Computed values

We ran r²SCAN+rVV10+SOC on GaB4As3PSb (space group P1) and found that its ΔH_mix relative to GaB₄P₄Sb (I4̄) and GaB₄As₄Sb (I4̄) is 1.518 meV/atom.